Simulation summary

ordered MgZn0.5Cd0.5LaIn (P-4m2) was studied in r2SCAN, where its excess enthalpy over a mechanical mixture of F-43m MgLaZnIn and F-43m MgLaCdIn equals 0.310 meV atom⁻¹.